Computed values

When the (110) face of lanthanum disilicate (La₂Si₂O₇) (#12) (thickness t = 11.4 Å) is calculated with r2SCAN+D4, the ionization potential (IP) is 5.61 eV.

We ran DFT-r2SCAN on As substituting for Si (next to 4 Co and 6 Si) in MoRuCoSi3 (R3m) (1 in 18) and found that its unit-cell parameter a is 3.906 Å, its unit-cell edge length c is 39.73 Å, its average bond length at the dopant site (10 nearest neighbors) is 2.620 Å and its relative change in mean atomic volume is 0.668 %.

When a sheet of YAsS4 (P-1) (2 layers) is calculated with HSE12, the EA is 4.49 eV.

When the (100) surface of InGa4P4Sb (Imm2) (7.9 Å film) is calculated with HISS, the EA is 3.78 eV.

When Hf_Ti (6-fold site) in η-carbide-type Cu₂OTi₄ (1 of 16 replaced) is calculated with MACE-MPA-0 (machine-learned potential), the substitutional energy is 0.28 eV.

When neutral V_P (site 1 of 3) in GaIn₅P₆ (#5) (36-atom cell, μi = μi(pure element)) is calculated with SCAN+rVV10 (remark: doubtful: it includes the strain energy of another functional's geometry), the formation enthalpy is 2.84 eV.

When Sr_Ba in BaGaZn (#194) (1 of 8 replaced) is calculated with vdW-DF2 (remark: doubtful: it includes the strain energy of another functional's geometry), the substitutional energy is 0.02 eV.

When a film with its surfaces parallel to the (100) planes of zirconium monosulfide (ZrS) (~9 Å thick, outermost S replaced by Te) is calculated with DFT-r2SCAN, the workfunction is 3.74 eV.

When ClH₄IO₂V (#8) is calculated with PBEsol+SOC (remark: not the ground state; doubtful), the electron effective mass m* is 1.17 m_0.

When C_N (site 1 of 7) in N₇Nb₄Ta₃ (#38) (14.3% C substitution) is calculated with HSE12, the DOS within ~0.4 eV of EF is 0.187 states/eV per atom.

When C substituting for N (site 1 of 2) in Al6N2P3As (Cm) (1 in 6) is calculated with DFT-PBEsol, the theoretical largest energy gap near the Fermi level is 0.321 eV and the theoretical HOMO-LUMO gap is 0.000 eV.

When the (010) face of As₂Pd₃ (#72) (thickness t = 10.2 Å) is calculated with PET-MAD-S 1.6 (machine-learned potential), the surface energy σ is 0.69 J/m^2.

We ran SG4 on the (100) face of CoGe₂Y (#63) (thickness t = 6.1 Å) and found that its workfunction is 4.00 eV.

When La₂SSe₃ (#44) is calculated with MACE-MPA-0+D3(BJ) (machine-learned potential), the bulk modulus is 50 GPa.

When neutral V_Cu in FeB-type CuY (32-atom supercell) is calculated with r2SCAN+rVV10, the DOS within ~0.4 eV of EF is 0.722 states/eV per atom.

We ran DFT-PBEsol on GaN₄PZn₂ (#31) and found that its hole effective mass (harmonic mean over directions) is 1.042 m_0, its Voigt–Reuss–Hill shear modulus is 102.1 GPa, its Young's modulus (Voigt–Reuss–Hill average) is 260.5 GPa, its frequency of the highest optical mode at Γ in the computed cell is 901.1 cm^-1, its Poisson's ratio (Voigt–Reuss–Hill average) is 0.275 and its vL (polycrystal) is 7.638 km s⁻¹.